Computed values

Calculations on the gas-phase ion-pair formation e⁻ + FeI(CO) → Fe(CO)⁺ + I⁻ + e⁻ with r²SCAN-D4//ωB97X-D3(BJ) (remark: not checked against measurements) yield a thermochemical threshold at 0 K of 7.70 eV.
Calculations on the gas-phase ion-pair formation e⁻ + RhCp(CO)(CNMe) → RhCp(CNMe)⁻ + CO⁺ + e⁻ (CNMe: methyl isocyanide) with ωB97M-V//ωB97X-D3(BJ) (remark: not checked against measurements) yield a thermochemical threshold at 0 K of 15.36 eV.
With B2GP-PLYP-D3(BJ)//ωB97X-D3(BJ), we obtain for the H-loss channel forming WH5⁻ in DEA to gaseous WH6 (remark: not checked against measurements) a thermochemical threshold at 0 K of 1.39 eV.
With CCSD(T)//ωB97X-D3(BJ), we obtain for the gas-phase ion-pair formation e⁻ + Si(CF3)Cl → SiCl⁺ + CF3⁻ + e⁻ (remark: not checked against measurements) a thermochemical threshold at 0 K of 8.48 eV.
With ωB97M-V//ωB97X-D3(BJ), we obtain for the gas-phase electron-impact dissociative ionization BCl3(NH3) + e⁻ → NH3⁺ + BCl3 + 2e⁻ (remark: not checked against measurements) a thermochemical threshold at 0 K of 11.11 eV.
With r²SCAN-D4//ωB97X-D3(BJ), we obtain for the gas-phase dissociative ionization e⁻ + Zr(NMe2)(OH)2 → Zr(NMe2)(OH) + OH⁺ + 2 e⁻ (remark: not checked against measurements; a ground state's spin is unsure) a thermochemical threshold at 0 K of 18.66 eV.
With ωB97M-V//ωB97X-D3(BJ), we obtain for the gas-phase electron-impact dissociative ionization TiF4(CO) + e⁻ → CO⁺ + TiF4 + 2e⁻ (remark: not checked against measurements) a thermochemical threshold at 0 K of 14.34 eV.
With ωB97M-V//ωB97X-D3(BJ), we obtain for the reaction Zr(CF3)Cl3(g) + e⁻ → ZrCl3⁺(g) + CF3(g) + 2e⁻ (remark: not checked against measurements) a thermochemical threshold at 0 K of 10.71 eV.
With r²SCAN-D4//ωB97X-D3(BJ), we obtain for the gas-phase dissociative ionization e⁻ + GaBr3(thf) → GaBr2(thf)⁺ + Br + 2 e⁻ (thf: tetrahydrofuran) (remark: not checked against measurements) a thermochemical threshold at 0 K of 10.09 eV.
Calculations on the gas-phase dissociative electron attachment e⁻ + GaMe(SH) → GaMe + SH⁻ with CCSD(T)//ωB97X-D3(BJ) (remark: not checked against measurements) yield a thermochemical threshold at 0 K of -0.27 eV.
Calculations on the gas-phase dissociative ionization e⁻ + SnH2Et2 → SnH2Et + C2H5⁺ + 2 e⁻ with PBE0-D3(BJ)//ωB97X-D3(BJ) (remark: not checked against measurements) yield a thermochemical threshold at 0 K of 10.78 eV.
With CCSD(T)//ωB97X-D3(BJ), we obtain for the gas-phase reaction e + WF5Cl → WF5 + Cl⁺ + 2e (remark: not checked against measurements; some of this molecule's thresholds have a large triples correction) a thermochemical threshold at 0 K of 16.11 eV.
Calculations on the gas-phase dissociative electron attachment e⁻ + NHF2 → NF2 + H⁻ with ωB97M-V//ωB97X-D3(BJ) (remark: not checked against measurements) yield a thermochemical threshold at 0 K of 2.33 eV.
Calculations on the gas-phase dissociative electron attachment e⁻ + InMe2(SH) → InMe(SH)⁻ + CH3 with ωB97M-V//ωB97X-D3(BJ) (remark: not checked against measurements) yield a thermochemical threshold at 0 K of 0.81 eV.
Calculations on the gas-phase reaction e + RhClBr → RhBr + Cl⁺ + 2e with B2GP-PLYP-D3(BJ)//ωB97X-D3(BJ) (remark: not checked against measurements) yield a thermochemical threshold at 0 K of 15.79 eV.
With CCSD(T)//ωB97X-D3(BJ), we obtain for the gas-phase dissociative electron attachment e⁻ + LaHEt2 → LaEt2⁻ (rearranged) + H (remark: not checked against measurements) a thermochemical threshold at 0 K of 2.17 eV.
With ωB97M-V//ωB97X-D3(BJ), we obtain for the gas-phase dissociative ionization e⁻ + BMe3(NCMe) → BMe2(NCMe)⁺ + CH3 + 2 e⁻ (NCMe: acetonitrile) (remark: not checked against measurements) a thermochemical threshold at 0 K of 8.34 eV.
Calculations on the gas-phase ion-pair formation e⁻ + CH2(SiH3)2 → SiH3CH2SiH2⁺ (rearranged) + H⁻ + e⁻ (parent molecule: 1,3-disilapropane) with ωB97M-V//ωB97X-D3(BJ) (remark: not checked against measurements) yield a thermochemical threshold at 0 K of 9.68 eV.
With CCSD(T)//ωB97X-D3(BJ), we obtain for gas-phase negative ion formation via e⁻ + NCl2 → NCl + Cl⁻ (remark: not checked against measurements) a thermochemical threshold at 0 K of -1.64 eV.
Calculations on the gas-phase dissociative electron attachment e⁻ + TeMe(NCO) → TeMe + NCO⁻ with CCSD(T)//ωB97X-D3(BJ) (remark: not checked against measurements) yield a thermochemical threshold at 0 K of -1.00 eV.
Calculations on the gas-phase dissociative electron attachment e⁻ + Zn(OH)(hfac) → Zn(hfac)⁻ + OH (hfac: hexafluoroacetylacetonato) with r²SCAN-D4//ωB97X-D3(BJ) (remark: not checked against measurements) yield a thermochemical threshold at 0 K of 1.73 eV.
With r²SCAN-D4//ωB97X-D3(BJ), we obtain for the gas-phase reaction e + AsOI → AsI + O⁺ + 2e (remark: not checked against measurements) a thermochemical threshold at 0 K of 18.73 eV.
With CCSD(T)//ωB97X-D3(BJ), we obtain for the gas-phase DI channel e⁻ + B2Br4 → 2e⁻ + BBr2BBr⁺ + Br (parent molecule: diboron tetrabromide) (remark: not checked against measurements) a thermochemical threshold at 0 K of 11.32 eV.
With CCSD(T)//ωB97X-D3(BJ), we obtain for the gas-phase dissociative ionization e⁻ + Si(NMe2)(OEt) → Si(OEt)⁺ + NMe2 + 2 e⁻ (remark: not checked against measurements) a thermochemical threshold at 0 K of 10.10 eV.
With r²SCAN-D4//ωB97X-D3(BJ), we obtain for the F⁻ + PF2⁺ ion-pair channel of gas-phase PF3 under electron impact (remark: not checked against measurements) a thermochemical threshold at 0 K of 11.26 eV.
With B2GP-PLYP-D3(BJ)//ωB97X-D3(BJ), we obtain for the Cl-loss channel forming HfCl(OH)2⁻ in DEA to gaseous HfCl2(OH)2 (remark: not checked against measurements) a thermochemical threshold at 0 K of 4.57 eV.
Calculations on the gas-phase ion-pair formation e⁻ + SbPhCl2 → SbCl2⁻ + Ph⁺ + e⁻ with B2GP-PLYP-D3(BJ)//ωB97X-D3(BJ) (remark: not checked against measurements; a ground state's spin is unsure) yield a thermochemical threshold at 0 K of 9.35 eV.
With B2GP-PLYP-D3(BJ)//ωB97X-D3(BJ), we obtain for the gas-phase dissociative ionization e⁻ + GePhCl3 → GePhCl2 + Cl⁺ + 2 e⁻ (remark: not checked against measurements) a thermochemical threshold at 0 K of 16.85 eV.
Calculations on the gas-phase dissociative electron attachment e⁻ + InMe(vinyl) → InMe⁻ + C2H3 with CCSD(T)//ωB97X-D3(BJ) (remark: not checked against measurements) yield a thermochemical threshold at 0 K of 1.24 eV.
Calculations on dissociative electron attachment to gas-phase CF3CN producing CF3⁻ and CN (parent molecule: trifluoroacetonitrile) with B2GP-PLYP-D3(BJ)//ωB97X-D3(BJ) (remark: not checked against measurements) yield a thermochemical threshold at 0 K of 3.26 eV.
Calculations on the gas-phase ion-pair formation e⁻ + PtCl2 → PtCl⁺ + Cl⁻ + e⁻ with r²SCAN-D4//ωB97X-D3(BJ) (remark: not checked against measurements) yield a thermochemical threshold at 0 K of 9.92 eV.
With PBE0-D3(BJ)//ωB97X-D3(BJ), we obtain for the gas-phase DI channel e⁻ + MoF2Cl3 → 2e⁻ + MoF2Cl2⁺ + Cl (remark: not checked against measurements) a thermochemical threshold at 0 K of 11.35 eV.